{"compound": "B20 chromium monosilicide", "system": "(001)-oriented surface, 11.4 Å film", "method": "PBE", "remark": "doubtful", "E_vac − EF [eV]": 4.37, "lab value": "CrSi (P213): work function 3.47 eV (298 K)"}
{"compound": "hcp hafnium", "space_group": "P63/mmc", "system": "neutral vacancy, 36-atom cell, from the pure elements", "method": "PBE", "formation energy E_f [eV]": 2.23, "lab value": "Hf (α (hcp), P63/mmc): vacancy formation energy 2.45 eV"}
{"compound": "As5Ga3In2", "space_group": "P1", "system": "neutral interstitial As, 30-atom cell", "method": "r2SCAN", "theoretical energy separation between the highest filled and lowest empty states [eV]": 0.091}
{"compound": "Ag3Ni2", "space_group": "C2/m", "method": "PBEsol", "net magnetic moment μ [μB/atom]": 0.09}
{"compound": "Pb2SSe", "space_group": "Pmn21", "system": "(100)-oriented surface, 8.6 Å film", "method": "rSCAN", "remark": "doubtful: it includes the strain energy of another functional's geometry", "surface formation energy [J/m2]": 0.28}
{"compound": "GeMnPd", "space_group": "P-62m", "system": "(10-10)-oriented surface, 16.3 Å film", "method": "PBEsol", "surface formation energy [J/m2]": 1.62}
{"compound": "HfGeTiSiO8", "space_group": "I-4m2", "method": "PBEsol", "volume per atom [Å³/atom]": 10.9}
{"compound": "Cs4ZnHgCl8", "space_group": "Pm", "method": "PET-OMat-S (machine-learned potential)", "compression modulus [GPa]": 7}
{"compound": "face-centered cubic magnesium", "system": "(001)-oriented surface, 15.8 Å film", "method": "PBE", "mean NN distance [Å]": 3.169, "vertical distance between the film's topmost and bottommost nuclei [Å]": 13.35, "minimum distance between any two atoms [Å]": 3.166}
{"compound": "Ge4Se3Te", "system": "Li-on-Ge substitution (next to 2 Se and 1 Te) in a sheet, 1 in 16", "method": "PBEsol", "remark": "doubtful: the moment doesn't fit the electron count, so bands are partly filled on this k-mesh", "cell spin magnetic moment [μB]": 0.502, "largest atomic spin magnetic moment [μB]": 0.054}
{"compound": "CoPd2Ni3", "space_group": "Amm2", "system": "(010) surface, 5.6 Å film", "method": "r2SCAN", "remark": "doubtful: it includes the strain energy of another functional's geometry", "surface formation energy [J/m2]": 2.03}
{"compound": "Ti12BCSi4", "space_group": "P-62m", "method": "PW91", "density of states N(E) averaged over approximately EF ± 0.4 eV [states/eV per atom]": 0.630}